Computed values

Within transition-state theory on HSE06-D3(BJ)//r²SCAN+rVV10, the reaction O-H* + HfI4 → O-HfI3* + HI at a full inhibitor layer of aniline (bound by aniline + OH* → C6H6N* + H2O; 4.2 per nm²), less one molecule per cell, on OH-terminated amorphous HfO₂ (6.7 OH nm⁻²) (cell footprint 1.19 nm², gas pressure set to 10 Pa) (remark: not checked against measurements; one patch of a glass that a learned potential made; with estimated vibrations) is found to have a log10(r_net / s⁻¹) per site at 150 °C, competing reactions neglected of 2.7, a log10(r_net / s⁻¹) per site at 250 °C, competing reactions neglected of 1.9 and a log10(r_net / s⁻¹) per site at 350 °C, competing reactions neglected of 1.3.
Within transition-state theory on rev-vdW-DF2//r²SCAN+rVV10, the reaction AlMe3 → C3H8Al* + H* (by C-H scission; AlMe3 = trimethylaluminium) at a full inhibitor layer of (dimethylamino)trimethylsilane (bound by SiMe3(NMe2) → SiC5H14N* + ½ H2; 1.9 per nm²) on bare Ru(0001) (1.57 nm² cell, gas at 10 Pa) (remark: not checked against measurements; from a constrained structure, not a true saddle; the inhibitors move aside, over an unknown barrier; the top may be a constrained point on the way into the layer; with estimated vibrations) is found to have a log10(r_net / s⁻¹) per site at 150 °C, competing reactions neglected of -1.6, a log10(r_net / s⁻¹) per site at 250 °C, competing reactions neglected of -1.2 and a log10(r_net / s⁻¹) per site at 350 °C, competing reactions neglected of -0.9.
Within transition-state theory on optB88-vdW//r²SCAN+rVV10, the reaction aniline → C6H6N(CH3)* + H* (in which the surface's O-C bond parts, with what it took from the surface in brackets) on SiO₂(101) (α-cristobalite, OCH₃ coverage 4.9 nm⁻²) (cell footprint 1.63 nm², gas pressure set to 10 Pa) (remark: r2SCAN+rVV10 missed its lab check on sticking probabilities; a product has no bond to the surface, and might desorb; with estimated vibrations) is found to have a log10(r_net / s⁻¹) per site at 150 °C, competing reactions neglected of -24.1, a log10(r_net / s⁻¹) per site at 250 °C, competing reactions neglected of -20.0, a log10(r_net / s⁻¹) per site at 350 °C, competing reactions neglected of -17.1 and a log10(r_net / s⁻¹) per site at 450 °C, competing reactions neglected of -15.0.
The reaction [C2H3O2]* + Hf(NMe2)4 → NMe2* + [C2H3O2]Hf(NMe2)3 (Hf(NMe2)4 = tetrakis(dimethylamido)hafnium) at a full inhibitor layer of acetic acid (bound by AcOH + NH2* → C2H3O2* + NH3; 4.3 per nm²) on amorphous Si₃N₄ with 4.3 NH₂ and 4.3 NH per 100 Å² of surface (cell footprint 1.16 nm², gas pressure set to 10 Pa) was studied in transition-state theory on optB88-vdW//r²SCAN+rVV10 (remark: not checked against measurements; an unconfirmed saddle; its edge-sharing tetrahedra may be unusually reactive; one patch of a glass that a learned potential made; the slab has a lower form; with estimated vibrations), where its log10(r_net / s⁻¹) per site at 150 °C, competing reactions neglected equals -15.8, its log10(r_net / s⁻¹) per site at 250 °C, competing reactions neglected equals -14.0 and its log10(r_net / s⁻¹) per site at 350 °C, competing reactions neglected equals -12.7.
The reaction O-H* + Ru(tmm)(CO)3 → O-Ru(CO)3(tmm·H)* (Ru(tmm)(CO)3 = tricarbonyl(trimethylenemethane)ruthenium) at a full inhibitor layer of butylphosphonic acid (bound by BuPO3H2 + OH* → PC4H10O3* + H2O; 5.4 per nm²) on OH-terminated amorphous Al₂O₃ (7.2 OH nm⁻²) (cell footprint 1.11 nm², gas pressure set to 10 Pa) was studied in transition-state theory on HSE06-D3(BJ)//r²SCAN+rVV10 (remark: not checked against measurements; a structure isn't fully relaxed; from a constrained structure, not a true saddle; one patch of a glass that a learned potential made; the final products' energy is unknown; the reference layer relaxed to a lower form; the slab has a lower form; with estimated vibrations), where its log10(r_net / s⁻¹) per site at 150 °C, competing reactions neglected equals -161.4, its log10(r_net / s⁻¹) per site at 250 °C, competing reactions neglected equals -130.9 and its log10(r_net / s⁻¹) per site at 350 °C, competing reactions neglected equals -110.2.
Within transition-state theory on r²SCAN+rVV10, the reaction AlEt3 → AlEt2* + Et* (AlEt3 = triethylaluminium) at a full inhibitor layer of aniline (bound by aniline → C6H6N* + ½ H2; 2.0 per nm²) on pristine W(110) (cell footprint 1.48 nm², gas pressure set to 10 Pa) (remark: not checked against measurements; with estimated vibrations) is found to have a log10(r_net / s⁻¹) per site at 150 °C, competing reactions neglected of 4.4, a log10(r_net / s⁻¹) per site at 250 °C, competing reactions neglected of 4.3 and a log10(r_net / s⁻¹) per site at 350 °C, competing reactions neglected of 4.3.